Within DFT-PBEsol, Al3ScGeO8 [Cm] is found to have a direction-averaged hole mass mh (harmonic mean) of 5.219 m_e, an isotropic shear modulus μ (Hill approximation) of 83.79 GPa, a polycrystalline Young's modulus (Hill) of 215.3 GPa, a highest phonon frequency at q = 0 for the cell used in the calculation of 862.0 1/cm, a Poisson's ratio from the Hill-averaged bulk and shear moduli of 0.285 and a longitudinal sound velocity vl (polycrystalline) of 8.455 km s⁻¹. Ga2In3P5 [Imm2] was studied in DFT-PBEsol, where its direction-averaged hole mass mh (harmonic mean) equals 0.158 m_e, its isotropic shear modulus μ (Hill approximation) equals 38.79 GPa, its polycrystalline Young's modulus (Hill) equals 98.85 GPa, its Poisson's ratio from the Hill-averaged bulk and shear moduli equals 0.274 and its empirical Vickers hardness estimate equals 5.857 GPa. Al4P3As [P3m1] was studied in rSCAN, where its direction-averaged hole mass mh (harmonic mean) equals 0.391 m_e. Within DFT-HSE06, Hf4N4SO [Cmmm] (remark: doubtful) is found to have a direction-averaged hole mass mh (harmonic mean) of 0.593 m_e. Within DFT-r2SCAN, Zn2Mg4GeO8 [I4/mmm] (remark: doubtful) is found to have a direction-averaged hole mass mh (harmonic mean) of 0.971 m_e. ZnPb2O2BrCl [Cm] was studied in rVV10+U, where its direction-averaged hole mass mh (harmonic mean) equals 1.156 m_e, its isotropic shear modulus μ (Hill approximation) equals 17.96 GPa, its polycrystalline Young's modulus (Hill) equals 47.16 GPa, its highest phonon frequency at q = 0 for the cell used in the calculation equals 540.0 1/cm, its alloy formation enthalpy from the C2/m parent compounds Pb2ZnO2Br2 and Pb2ZnO2Cl2 equals 2.385 meV atom⁻¹ and its Poisson's ratio from the Hill-averaged bulk and shear moduli equals 0.313. Within MS1, RbCsTe [F-43m] (remark: doubtful) is found to have a direction-averaged hole mass mh (harmonic mean) of 2.458 m_e. InTlFr2I6 [Fm-3m] was studied in DFT-r2SCAN, where its direction-averaged hole mass mh (harmonic mean) equals 0.514 m_e. Cd2Zn2Se3Te [C2] was studied in vdW-DF, where its direction-averaged hole mass mh (harmonic mean) equals 0.183 m_e. Ag2SrBaP2 [P-3m1] was studied in DFT-r2SCAN, where its direction-averaged hole mass mh (harmonic mean) equals 0.121 m_e. SrCsH2F [P4/mmm] was studied in r2SCAN+D3(BJ)-ATM (remark: doubtful), where its direction-averaged hole mass mh (harmonic mean) equals 0.760 m_e. Fe3Ru3ZrHf2Si3 [Imm2] was studied in DFT-r2SCAN, where its direction-averaged hole mass mh (harmonic mean) equals 0.261 m_e, its highest phonon frequency at q = 0 for the cell used in the calculation equals 340.4 1/cm and its alloy formation enthalpy from the F-43m parent compounds ZrRuFeSi and HfRuFeSi equals -0.071 meV atom⁻¹.